DFT results

O4 Si1 Zr1 [I4$_{1}$/amd, tetragonal], interstitial molybdenum by r2SCAN -> Bader charge of the Mo atom in charge state -2 0.22 e
Al8 As7 Sb1 [F$\bar{4}$3m, cubic], molybdenum atom occupying an aluminum lattice site, site 16e of an ordered alloy, neighbours 3×As and 1×Sb, ⟨d⟩ = 2.49 Å by r2SCAN -> Bader charge of the Mo atom in charge state +1 0.85 e, Bader charge of the Mo atom in charge state 0 0.78 e